Simulation summary

v2-sregTM run on Zr2Ge3SiN8 in R3m, #160, Sb-for-Si substitution, 1 of 4 replaced finished: calculated widest gap near the Fermi level = 0.647 eV, calculated gap between filled and empty levels = 0.000 eV